{"formula": "C at the Ta Σ3 (112) symmetric tilt GB with [11̄0] tilt axis (bcc)", "case": "one solute atom per 0.80 nm²", "xc": "r²SCAN", "remark": "only its sign was checked against measurements; the host has moments that may be an artifact", "Rice-Wang change in the work of separation per solute atom (negative if embrittling) (solute left where the cleavage finds it) [eV]": 0.47, "change in the work of separation per area (solute left where the cleavage finds it) [J/m²]": 0.09}
{"formula": "Li/Ti co-substituted wurtzite GaN with cation-site fractions of 2.08% Li and 4.17% Ti", "case": "stress-free, one quasi-random Ga45Ti2LiN48 cell, uniform polarization reversal through the layered hexagonal structure", "xc": "HSE06 on r2SCAN+rVV10 geometries", "remark": "not checked against measurements", "switching barrier [meV per formula unit]": 420.8}
{"formula": "wurtzite GaN with Sr on 12.5% of the cation sites and Ge on 12.5% of the cation sites", "case": "stress-free, one quasi-random Ga36Sr6Ge6N48 cell, uniform polarization reversal through the layered hexagonal structure", "xc": "LDA", "remark": "not checked against measurements", "switching barrier [meV per formula unit]": 415.7, "energy of the reversed state relative to the start, with the dopants left in place [meV per formula unit]": -6.3, "spontaneous polarization (half the charge switched along c) [μC/cm²]": 128.3}
{"formula": "S vacancy near the interface of a-Al₂O₃ on ML MoS₂", "case": "1.5 Å into the monolayer MoS2 from interface 1, at a site bonded to 3 Mo, Fermi level at the VBM of monolayer MoS2, against orthorhombic S8", "xc": "r2SCAN+rVV10", "remark": "one site in one model; not checked against measurements", "formation energy (charge 0) [eV]": 3.05, "formation energy (charge -2) [eV]": 6.14}
{"formula": "bare Al(111)", "case": "surface Al atom (bonded to 9 Al, and to C of the adsorbate; 0.1 Å above the adsorbate-free surface's top heavy atom; one of 2 alike) beside the adsorbed product of the step W(CO)5* → W(CO)4* + CO* (earlier: W(CO)6 dissociates at its bond to CO), coverage 0.91 per nm²", "xc": "PBEsol ΔSCF on r2SCAN+rVV10 geometries", "remark": "its lab check passed, but had no case like this; the product may have lower forms", "core-level Al 2p3/2 binding energy (from the Fermi level, calibrated to one measured line) [eV]": 72.86, "core-level Al 2p3/2 binding-energy shift (relative to the substrate's own line) [eV]": 0.21}
{"formula": "Ge-doped InGaZnO₄ (R3m, 25% of Zn sites substituted, 3.1×10²¹ cm⁻³)", "case": "crystal with Ga and Zn in separate layers, periodic array of neutral dopants, at the undoped r2SCAN lattice, site symmetry m, no spin-orbit coupling", "xc": "LAK on r2SCAN geometries", "remark": "not checked against measurements; the host is distorted throughout the cell; the valence band edge is ill-defined", "theoretical mean energy of the impurity band in the gap (above the valence band edge) [eV]": 1.57, "theoretical bottom of the impurity band in the gap (above the valence band edge) [eV]": 0.88, "theoretical top of the impurity band in the gap (above the valence band edge) [eV]": 1.77, "filling of the impurity band in the gap [%]": 100, "share on Ge of the impurity band in the gap [%]": 32, "share on Ge's neighbors of the impurity band in the gap [%]": 50}
{"formula": "[ReO₃(C₂H₄NO₂)(H₂O)](aq)", "case": "distorted octahedral, singlet, ligand bound by 1 amine N and 1 carboxyl O; ligand, in any protonation state: glycinate", "xc": "ωB97M-V/SMD//B3LYP-D4 with no outer waters", "HOMO energy [eV]": -10.561, "LUMO energy (may be a diffuse state) [eV]": -0.504, "continuum solvation energy [kJ/mol]": -139.5, "dipole moment [D]": 10.55}
{"formula": "Li/Ga co-substituted wurtzite ZnO with cation-site fractions of 25% Li and 25% Ga", "case": "stress-free, one quasi-random Zn24Li12Ga12O48 cell, uniform polarization reversal through the layered hexagonal structure", "xc": "r2SCAN+rVV10", "mean travel of the anions relative to the cations [Å]": 1.196, "effective charge of an anion over its travel [e]": -1.99}
{"formula": "shorted capacitor of polar (Pca21) ZrO2 (001) on Ti-ended TiN(111) and under Mo(110)", "case": "8 cation planes thick, rock-salt TiN and bcc Mo strained to fit the film, abrupt single-domain model, polarization counted from cubic fluorite, polarized away from the top interface", "xc": "PBEsol on r2SCAN+rVV10 geometries", "remark": "the same calculation in HSE06 missed its lab check; a band edge is near the Fermi level in r2SCAN+rVV10, so carriers may spill into the film; electrons in the film probably pin an interface's barrier", "electron barrier (interface that the polarization points away from) [eV]": 1.12, "electron barrier (interface that the polarization points toward) [eV]": 0.21, "hole barrier (interface that the polarization points away from) [eV]": 2.74, "hole barrier (interface that the polarization points toward) [eV]": 3.65}
{"formula": "wurtzite AlN with Mg on 12.5% of the cation sites and compensating vacancies on 4.17% of the N sites", "case": "stress-free, one quasi-random Al42Mg6N46 cell, uniform polarization reversal through the layered hexagonal structure", "xc": "r2SCAN+rVV10", "remark": "not checked against measurements", "switching barrier [meV per formula unit]": 146.8, "energy of the reversed state relative to the start, with the dopants left in place [meV per formula unit]": 11.7}
{"formula": "O vacancy with added N near the amorphous HfO₂/amorphous InGaZn₄O₇ interface", "case": "2.7 Å into the amorphous InGaZn4O7 from interface 1", "xc": "HSE06", "remark": "one site in one model; includes a wider rearrangement of the stack; a lower state of another sort isn't counted; a lower structure may be missing; the passivant doesn't stay bonded at the defect; an unsure charge correction; its depth differs with its charge; not checked against measurements", "binding energy (positive if bound) relative to a free N atom (Fermi level at the VBM of amorphous InGaZn4O7) [eV]": 8.92, "binding energy (positive if bound) relative to a free N atom (Fermi level at mid-gap of amorphous InGaZn4O7) [eV]": 5.21}
{"formula": "bare NiAl(110) + 4.3 Cl/nm²", "case": "recoil ejection of Al from the surface, kick along the outward normal to the Al atom, which has 6 Al-Ni, 4 Al-Al and 1 Al-Cl bonds to the surface and lies 1.92 Å below the highest atom, 0.92 nm² cell at 0 K, one trajectory after a recoil of 9.264 eV", "xc": "r2SCAN molecular dynamics", "kinetic energy of the Al along the normal (at 6.7 fs) [eV]": 8.57, "kinetic energy of the Al along the normal (at 13.94 fs) [eV]": 6.43, "kinetic energy of the Al along the normal (at 22.16 fs) [eV]": 4.54, "kinetic energy of the Al along the normal (at 30.9 fs) [eV]": 3.76, "kinetic energy of the Al along the normal (at 40.14 fs) [eV]": 3.30, "kinetic energy of the Al along the normal (at 51.67 fs) [eV]": 2.82}
{"formula": "substitutional H at a site 3.9 Å below the Pd(100) surface", "case": "H sits at the side of the vacancy, whose formation is included", "xc": "rev-vdW-DF2", "height of H above the clean surface's top atoms [Å]": -3.12, "displacement of H from the lattice site [Å]": 1.35, "distance from H to the nearest Pd [Å]": 1.80, "Bader charge of H [e]": -0.01, "largest displacement of a host atom [Å]": 0.08}
{"formula": "the aqueous cleavage of the Al-O bond of Al(OH)F(H2O)-OAl(OH)2(H2O) (a cluster model of Al2O3) by water", "case": "3 further explicit waters, in pure water, hydrolysis", "xc": "ωB97M-V/SMD//B3LYP-D4", "remark": "this method missed its lab check; the metal has fewer neighbors than in many solids, so may react far more easily than its film; the metal may hold too few waters; ωB97M-V's barriers on metals are below measured ones; forms with a further bridge, which can be much lower, were left out", "continuum solvation part of the Gibbs energy barrier at 25 °C [kJ/mol]": -24.6, "zero-point part of the Gibbs energy barrier at 25 °C [kJ/mol]": -6.5, "thermal enthalpy part of the Gibbs energy barrier at 25 °C [kJ/mol]": -1.8, "entropic (-TΔS) part of the Gibbs energy barrier at 25 °C [kJ/mol]": 2.7}
{"formula": "cubic Cu", "sg": "Fm3̄m, No. 225", "case": "cleavage along a (100) plane doped with Mn at Cu sites, 3.92 Mn per nm² or 1 per 4 primitive cells of the plane, neutral cell, cut between atomic planes 1.79 Å apart", "xc": "PBEsol on rescaled r2SCAN geometries", "remark": "not checked against measurements", "change in the rigid work of separation per Mn atom (from the pure crystal's) [eV]": 0.14, "peak traction (in rigid separation, estimated at r2SCAN's peak opening) [GPa]": 25.0, "relative change in the peak traction (from the pure crystal's, estimated at r2SCAN's peak opening) [%]": 0.3}
{"formula": "the transition state of the gas-phase ligand exchange Al(CH3CH(CH3)O)(CH3)2 + GeH4 → AlH(CH3CH(CH3)O)(CH3) + GeH3CH3", "case": "singlet path", "xc": "ωB97X-D3(BJ)", "magnitude of the imaginary frequency [cm-1]": 384, "Al-Ge distance (additional bond between the two reactants) [Å]": 2.70, "Al-Ge Mayer bond order (additional bond between the two reactants)": 0.31, "total Hirshfeld charge on the first reactant's atoms [e]": -0.04}